First-principles data

Task: estimate the PBEsol on r2SCAN+rVV10 geometries result for Hf-substituted perovskite SrTiO3 (1 Hf on Ti sites per 4 formula units) ((111) film clamped to the lattice of SrRuO3, space group P1, pseudocubic axes a ≤ b ≤ c) (remark: this method missed its lab check; for one orientation of the dopants).
Answer: optical permittivity along a 5.68, optical permittivity along b 5.68 and optical permittivity along c 5.56